## Nb2O5 (Pbam), +1% uniaxial strain along [010], other dimensions held
r2SCAN results
total (electronic + ionic) dielectric constant: 19.6
expt.: unstrained Nb2O5 (amorphous): static permittivity 40

## GaAlPSb (No. 24)
PBE0@PBE results
theoretical VBM–CBM gap: 1.65 eV